At the DFT (PBEsol) level, a neutral W vacancy (next to 7 Nb and 1 W) in Nb13W3 in Amm2 (32-atom cell, Nb-rich) shows a defect formation energy of 2.93 eV.
According to DFT (PBEsol), a Cr-on-Nb substitution in WC-type NbN in P$\bar{6}$m2 (on 1 of 18 sublattice sites) has a substitution energy of 1.86 eV.
According to PET-OMat-S (machine-learned potential), a Bi-on-Se substitution (site 1 of 2) in Mo$_{2}$VSe$_{2}$Te$_{4}$ in P3m1 (on 1 of 8 sublattice sites) (remark: doubtful: it includes the strain energy of another functional's geometry) has a substitution energy of 1.74 eV.
At the BEEF-vdW level, YBiO$_{2}$I$_{2}$ in P4mm shows an average volume per atom of 26.5 A^3/atom.